When AlGa2In2P5 (space group R3m) is calculated with HLE17, the orientationally averaged effective hole mass (harmonic average) is 0.281 m0.